Simulation summary

compound & space group & system & functional & remark & result \\
\hline
elementary step MoO₂* → MoO* + O* on Si-terminated MoSi₂(10-11) (hexagonal phase) & - & - & RPBE//rev-vdW-DF2 & this method puts whole depositions too far uphill & reaction energy (each species adsorbed separately) 0.26 eV \\
interfacial Cu at coincident Ru(0001)/w-AlN(000-1) (N-terminated) & - & substitutional on Ru (1.0 Å from the interface plane, one solute per 0.76 nm²), 4:3 commensurate cells, misorientation 30°, AlN strains 0.5% and 0.5% & r2SCAN & not checked against measurements; an idealized interface, with no sites tried inside the AlN & segregation energy from a substitutional site in bulk Ru (negative if bound) -0.57 eV \\
cleavage of the Ge–O bond by HBr in water for the Ge(OH)₃-OGe(OH)₃ cluster model of GeO₂ & - & microsolvated by 3 additional H2O, c(preassociated etchant) = 1 mol/L, associative path & LC-ωPBE-D3(BJ)/SMD//B3LYP-D4 & this method missed its lab check & Gibbs energy barrier at 25 °C (largest rise from the reactants or any minimum reached first) 43.9 kJ/mol; log10 of the Eyring rate per bond in s⁻¹ (25 °C, 1 mol/L of preassociated etchant) 5.1 \\
PF* → F* + P* on Al/Co-terminated CoAl(110) & - & - & optB88-vdW//rev-vdW-DF2 & not checked against measurements & reaction energy (each species adsorbed separately) -0.54 eV \\
reaction Ir(MeCp)(chd)* → Ir(cyclo[C(CH2)CHCHCHCH])(chd)* + H* on Ir(111) & - & chd: 1,3-cyclohexadiene & r2SCAN+rVV10//rev-vdW-DF2 & this method puts whole depositions too far uphill & reaction energy (each species adsorbed separately) -3.10 eV \\
amorphous Si₃N₄ with 4.3×10¹⁴ cm⁻² NH₂ and 4.3×10¹⁴ cm⁻² NH & - & reaction [C5H7O2]* + MoO2Cl2 → Cl* + [C5H7O2]MoO2Cl at a full inhibitor layer of acetylacetone (enol) (bound by Hacac + NH2* → C5H7O2* + NH3; 3.4 per nm²), slab cell with a surface area of 1.16 nm² & HSE06-D3(BJ)//r2SCAN+rVV10 & not checked against measurements; its edge-sharing tetrahedra may be unusually reactive; one patch of a glass that a learned potential made; the slab has a lower form & reaction energy (from the separated reactants to the adsorbed products) 0.00 eV; reaction energy (from the separated reactants to the separated products) 0.02 eV \\
amorphous 2:1:1 indium-gallium-zinc oxide & - & O atom (bonded to 2 In, 1 Ga and 1 Zn; to 2 In and 1 Ga without the defect; 3.02 Å from the defect) at interstitial H (charge +1; as a hydroxyl; nearest metals Zn at 2.3 Å, Zn at 2.3 Å, In at 2.6 Å, Ga at 2.8 Å and In at 3.0 Å) & HSE06 on r2SCAN geometries & such values missed their lab check; a learned potential made the glass & quadrupole coupling C_Q of ¹⁷O 3.42 MHz \\
MgO (magnesium oxide) & - & Ti_Mg, charge +2, atom: O with 1 Ti at 1.99 Å and 5 Mg at 2.15 to 2.27 Å, 2.0 Å from the defect & PBEsol ΔSCF on r2SCAN geometries & such values missed their lab check & core-level O 1s binding-energy shift (relative to the perfect crystal) 1.31 eV \\
pristine RuAl (110) facet & - & surface Ru atom (bonded to 6 Al and 4 Ru, and to I of the adsorbate; 0.1 Å above the adsorbate-free surface's top heavy atom; one of 2 alike) beside intact adsorbed SiH2I2, surface coverage 1.00 nm⁻² & r2SCAN ΔSCF on r2SCAN+rVV10 geometries & its lab check passed, but had no case like this; its calibration, in a metal, may not carry over; at best metastable, as a reacted form is lower & core-level Ru 3d5/2 binding energy (from the Fermi level, calibrated to one measured line) 278.77 eV \\
Si₂N₂O in the amorphous state & - & reaction Si-O + H2O → Si-OH + H-O of one molecule with one Si-O bond, site-averaged over 3 representative bonds & rev-vdW-DF2 on r2SCAN+rVV10 geometries & barely checked against measurements; a learned potential made the glass; probably about 0.2 eV too low, to judge by coupled cluster on molecules; at some sites the attacked bond doesn't fully break; at some sites it includes the molecule's move from another atom, where it may react more easily & activation barrier (from the molecule's lowest state beside the bond) 2.28 eV \\
W_Ga + H near the interface of amorphous HfO₂ on amorphous InGaZnO₄ & - & 2.8 Å from interface 1 on the amorphous InGaZnO₄ side & HSE06 & one site in one model & net spin moment (charge state +4) 0.00 μB \\
silicon (111) surface, initially bare with a (2×2) adatom and rest-atom structure, with 2.6 × 10¹⁴ H atoms/cm² adsorbed & - & reaction H(g) → H(surface), A = 1.53 nm² per surface cell & rev-vdW-DF2//r2SCAN+rVV10 & r2SCAN+rVV10 missed its lab check on metals; a rebuilt layer, which a real surface needn't reach & mean reaction energy (from zero up to this coverage) -3.31 eV \\
an isolated pair of neutral C and Rb atoms & - & lowest electronic state found, relative to the separate atoms & scalar-relativistic r2SCAN & not checked against measurements & interaction energy (1.5 Å apart) 4.604 eV; interaction energy (1.6 Å apart) 2.925 eV; interaction energy (1.8 Å apart) 0.991 eV; interaction energy (2 Å apart) -0.756 eV; interaction energy (2.2 Å apart) -1.772 eV \\
TiN(100) (clean surface) & - & reaction Mo(PhEt)2 → C16H19Mo* + H* (by C-H scission, with the H going to the surface's N; Mo(PhEt)2 = bis(ethylbenzene)molybdenum), slab cell with a surface area of 1.16 nm² & r2SCAN+rVV10 & not checked against measurements; a structure isn't fully relaxed & reaction energy (from the separated reactants to the adsorbed products) -0.38 eV \\
rutile tin dioxide & - & Oᵢ, charge +1, spin 1/2, about C1 symmetry, nucleus: Sn with 6 O at 1.96 to 2.11 Å, 2.11 Å from the atom with the most spin & DD-PBE0 on HSE06 geometries & the isotropic part lacks core polarization & isotropic ¹¹⁹Sn hyperfine coupling a 32.8 MHz; axial ¹¹⁹Sn hyperfine coupling b (A∥ = a + 2b) -2.74 MHz \\
tetragonal TaSiAs & P4/nmm, No. 129 & r²SCAN geometry & r2SCAN with spin–orbit coupling + Boltzmann transport with a constant relaxation time & the same calculation in r2SCAN missed its lab check on Hall coefficients for a constant mean free path; the mean Hall coefficient's sign depends on the scattering that is assumed & ordinary weak-field Hall coefficient at 295 K (negative if electron-like) (field along a) -9.49 ×10⁻¹⁰ m³/C; ordinary weak-field Hall coefficient at 295 K (negative if electron-like) (field along c) -20.4 ×10⁻¹⁰ m³/C; ordinary weak-field Hall coefficient at 295 K (negative if electron-like) (averaged over directions) -13.1 ×10⁻¹⁰ m³/C \\
a-SiO₂ (4.1 OH/nm²) & - & reaction O-H* + SiMe(OMe)3 → O-SiMe(OMe)2* + MeOH (first ligand exchange), lateral cell size 1.45 nm² & HSE06-D3(BJ)//r2SCAN+rVV10 with a ωB97M-V cluster correction & r2SCAN+rVV10 missed its lab check on barriers; one patch of a glass that a learned potential made & activation barrier (from the adsorbed state) 1.37 eV; transition-state energy (relative to the separated reactants) 0.04 eV; reverse barrier (from the adsorbed products) 1.30 eV; overall barrier (largest rise from any state to a later one, desorption included) 1.37 eV \\
wurtzite AlN co-doped with Mg (16.7% of cation sites) and Zr (16.7% of cation sites) & - & (0001) film, equibiaxial strain +1%, one SQS realization, cell contents Al₃₂Mg₈Zr₈N₄₈ & LDA & not checked against measurements & lattice constant a 3.259 Å; lattice constant c 4.923 Å \\
Pca2_1 Hf₀.₅Zr₀.₅O₂ (110) slab in vacuum (8 cation layers) & - & polar axis along c, alternating Hf and Zr planes, 3 NH₃ adsorbed per 37 Å² surface cell on each side & r2SCAN+rVV10 & not checked against measurements & mean bond length in cation layer 1 (counted from the surface, mean of both faces) 2.125 Å; mean bond length in cation layer 2 (counted from the surface, mean of both faces) 2.141 Å; mean bond length in cation layer 3 (counted from the surface, mean of both faces) 2.135 Å; mean bond length in cation layer 4 (counted from the surface, mean of both faces) 2.139 Å \\
peroxide center from intrinsic hole trapping (q = +2) in amorphous indium-gallium-zinc oxide with a metal atom ratio of 2:3:1 & - & in a few-Å radius around an O site at the VB edge (original nearest neighbors Zn 1.92 Å, Zn 1.94 Å, In 2.02 Å), E_F at the CB edge, perfect film as reference & HSE06 & a learned potential made the glass; not checked against measurements, and a related check on crystals missed; one site in one model & formation energy (charge +2) 3.87 eV \\
gaseous TiCl3(SMe2) & - & name: trichloro(dimethyl sulfide)titanium & ωB97M-V//ωB97X-D3(BJ) & not checked against measurements & adiabatic ionization energy 7.45 eV \\
gas-phase dissociative electron attachment e⁻ + TaCl4(NHMe) → TaCl3(NHMe) + Cl⁻ & - & - & B2GP-PLYP-D3(BJ)//ωB97X-D3(BJ) & not checked against measurements & thermochemical threshold energy at 0 K 0.45 eV \\
6-coordinate surface site on α-AlF₃(01-12) & - & ligand transfer F* + SiCl4 → Cl* + SiFCl3, which hands Cl to a top Al atom (originally bonded to 6 F; already with 1 Cl in place of as many F), A = 1.92 nm² per surface cell & ωB97M-V//r2SCAN+rVV10 & not checked against measurements & adsorption energy before reaction (negative if bound) -0.63 eV; reaction energy (from the separated reactants to the adsorbed products, before desorption) 0.34 eV; reaction energy (from the separated reactants to the separated products, in the surface's lowest form found) 0.33 eV \\
Hg substituting for Al at the Σ7 (321)[-111] symmetric tilt grain boundary in fcc Al & - & 52-site bicrystal, 4.9 Å wide at its narrowest, GBs every 14 Å, one Hg atom per 0.30 nm² of GB, strained along the GB normal at 0 K with lateral lattice constants fixed, ε = 0 at the pristine bicrystal length, positive = tensile & r2SCAN & - & normal stress (at 14.25% strain) 7.3 GPa; normal stress (at 15% strain) 5.8 GPa \\
the asymmetric 33.6° grain boundary (-2 -13 5)/(-3 -3 2) (Σ33) in bcc Nb & - & - & r2SCAN + Landauer transport & this method missed its lab check; a form of nearly equal energy has another resistance & specific resistance 0.569 fΩ m²; mean electron reflection probability (incident from the (-2 -13 5) grain) 52.2 %; mean electron reflection probability (incident from the (-3 -3 2) grain) 51.4 %; Landauer conductance per area 0.9106 ×10¹⁵ S/m² \\
InGaZnO₄ in the amorphous state & - & O atom (neighbours Ga at 1.86 Å (which has 4 O), Zn at 2.07 Å (4 O), Ga at 2.18 Å (5 O), In at 2.27 Å (5 O); 2.53 Å from the defect) at an O vacancy (charge +1; the missing O was bonded to 1 In, 1 Ga and 1 Zn; nearest metals Ga at 1.8 Å, In at 2.1 Å, Zn at 2.7 Å, Zn at 3.0 Å and Ga at 3.4 Å) & LAK on r2SCAN geometries & not checked against measurements; a learned potential made the glass; this form is never the stable one in HSE06 & isotropic ¹⁷O hyperfine coupling -103 MHz; principal ¹⁷O hyperfine value (smallest in size) -91.0 MHz; principal ¹⁷O hyperfine value (middle in size) -91.0 MHz; principal ¹⁷O hyperfine value (largest in size) -128 MHz \\
gas-phase dissociative ionization e⁻ + GeMe3(NHMe) → GeMe2(NHMe) + CH3⁺ + 2 e⁻ & - & - & r2SCAN-D4//ωB97X-D3(BJ) & not checked against measurements & thermochemical threshold energy at 0 K 13.14 eV \\
the reaction SiH2I* → SiH2* + I* on Si-terminated C54-TiSi2(111) & - & - & r2SCAN+rVV10//rev-vdW-DF2 & not checked against measurements & reaction energy (each species adsorbed separately) -0.23 eV \\
the first transition state in the aqueous cleavage of the Ga-P bond of Ga(OH)2(H2O)-PH2 (a cluster model of GaP) by acid hydrolysis with H3O⁺ & - & 4 further explicit waters, etchant at 1 mol/L, hydrolysis; at this point: H transfer & B3LYP-D4/C-PCM & - & Ga-P distance (bond to the leaving group) 2.353 Å; magnitude of the imaginary frequency 1110 cm-1 \\
wurtzite ZnO & P63mc & Al on Zn's site next to Sn on Zn's site, charge +1, atom: Sn with 4 O at 2.11 to 2.39 Å, part of the defect & PBEsol ΔSCF on r2SCAN geometries & such values missed their lab check, which had only other elements & core-level Sn 3d binding-energy shift (relative to Sn on Zn's site at charge +2) -1.66 eV \\
the aqueous cleavage of the Ga-O bond of Ga(OH)2(H2O)-OGa(OH)2(H2O) (a cluster model of Ga2O3) by H3PO4 & - & 3 further explicit waters, etchant at 1 mol/L, a path on which the metal first binds the new group & r2SCAN-D4/SMD//B3LYP-D4 & this method missed its lab check; includes the metal's uptake of water; the metal may hold too few waters; forms with a further bridge, which can be much lower, were left out & Gibbs energy of the reactant complex relative to the separated reactants (25 °C) -21.9 kJ/mol; Gibbs energy of the first transition state relative to the separated reactants (Ga-O forms, 25 °C) -7.3 kJ/mol; Gibbs energy of the intermediate relative to the separated reactants (with the bond whole and a new group other than water on the metal, 25 °C) -54.7 kJ/mol; Gibbs energy of the second transition state relative to the separated reactants (Ga-O breaks, 25 °C) -24.5 kJ/mol; Gibbs energy of the product complex relative to the separated reactants (25 °C) -41.5 kJ/mol \\
SnF₄(001) surface & - & ligand transfer F* + Al(CH3)3 → CH3* + AlF(CH3)2, which hands CH3 to a top Sn atom (originally bonded to 6 F), A = 1.65 nm² per surface cell & rev-vdW-DF2//r2SCAN+rVV10 & not checked against measurements & reaction energy (from the separated reactants to the separated products) -2.07 eV; reaction energy (from the separated reactants to the adsorbed products, before desorption) -2.97 eV; desorption energy of the gaseous product 0.90 eV \\